First-principles data

Experiment gives CuNiO2 (phase not stated) a band gap of 2.4 eV (sol-gel film on p-Si). We ran r2SCAN on CuNiO₂ [#47] ((3+3) SL) and found that its computed E_gap is 0.00 eV.

When Zr3Ru2Ir [P4/mmm] is calculated with HSE06, the V/N is 17.3 Å^3/atom.

We ran HSE06 on MnFeNi₄Ga₂ [#123] and found that its density of states within about 0.4 eV of the Fermi energy is 0.198 states/eV per atom, its spin polarisation near the Fermi level is 30.86 % and its largest atomic spin magnetic moment is 3.912 Bohr magnetons.

We ran MACE-MPA-0 (machine-learned potential) on YGaCO [#186] and found that its V/N is 13.7 Å^3/atom.